α-quartz SiO$_{2}$ (#154), Ir on the Si site (IrSi), net spin 3 μB at charge 0 and 2 μB at charge -1, in a metastable form at charge -1
functional: HSE06
ε(0/−1) − E$_{v}$: 4.37 eV
E$_{c}$ − ε(0/−1): 3.45 eV

amorphous InGaZnO4 of low density (5.53 g/cm³), In atom (with a share of the trapped electrons; neighbours O at 2.15, 2.17, 2.18 and 2.52 Å; nearest metal In at 2.77 Å; 2.07 Å from the defect) at an O vacancy holding one H (charge -1; as H on metal; the missing O was bonded to 2 In and 1 Ga; nearest metals In at 1.4 Å, In at 2.1 Å, Ga at 2.7 Å, Ga at 3.2 Å and Zn at 3.2 Å)
functional: r²SCAN ΔSCF
remark: not checked against measurements; a learned potential made the glass; it may ionize in a larger cell; metals trap two of the electrons, and in HSE06 such forms are almost never as stable as charge +1; without the cell's charged background, about 0.2 eV higher per unit of positive charge
In 3d core-level shift (CLS) from the mean In binding energy in the pristine film: -0.53 eV

SiH$_{3}$SiH$_{2}$* on Mo(111)
functional: rev-vdW-DF2
remark: some starts fell apart, so it may be short-lived
shortest Si-Mo distance (adsorbate Si, surface Mo): 2.50 angstrom
shortest H-Mo distance (adsorbate H, surface Mo): 1.94 angstrom
longest Si-H bond length in the adsorbate: 1.65 angstrom
intra-adsorbate Si–Si bond length: 2.43 angstrom

a-HfO$_{2}$ with an OH site density of 6.7 sites/nm², reaction MoO2Cl2 → MoO2Cl* + Cl* at a full inhibitor layer of aniline (bound by aniline + OH* → C6H6N* + H2O; 4.2 per nm²), 1.19 nm² cell, gas at 10 Pa
functional: transition-state theory on HSE06-D3(BJ)//r²SCAN+rVV10
remark: not checked against measurements; an unconfirmed saddle; one patch of a glass that a learned potential made; with estimated vibrations
decadic logarithm of the rate coefficient in s⁻¹ for reaction out of the adsorbed state at 400 °C: 2.0

clean Si(111)-2×2 with adatoms, band of the Si-C stretch of CH3 bonded to Si (mixed with the wag of SiH2 bonded to C and Si; one mode per cell) at the reacting site after the step SiH3CH3(g) → SiH2CH3* + H* (at an adatom and the nearest rest atom (bare Si and bare Si)), 1.5 nm² cell
functional: PBEsol
remark: the product may have lower forms
harmonic frequency: 694 cm^-1

(2×2)-O/Ru(0001) (0.25 ML, hcp hollow), I atom (in ISi; bonded to Si) of reacted SiI4 (split into ISi (on O and Ru) and 3 × I (on Ru)), coverage 0.99 per nm²
functional: r²SCAN ΔSCF on r²SCAN+rVV10 geometries
remark: not checked against measurements; other products may be lower
ΔBE(I 3d5/2) vs. I bonded to Si in SiI$_{4}$(g) (adsorbate-free surface work function Φ added): -1.85 eV
initial-state contribution to the I 3d5/2 core-level shift relative to I bonded to Si in gas-phase SiI$_{4}$, with the work function of the adsorbate-free surface added: 0.12 eV
final-state contribution to the I 3d5/2 core-level shift relative to I bonded to Si in gas-phase SiI$_{4}$, with the work function of the adsorbate-free surface added: -1.97 eV